Calculated properties

At the MACE-MPA-0 (machine-learned potential) level, Cu4AlGa2BS8 (No. 5) ((001) plane strained biaxially by -0.5%) shows a cell volume per atom of 17.6 Å³/atom.
According to SevenNet-0 (machine-learned potential), PtCo3Si8 (No. 65) has an incompressibility of 149 GPa.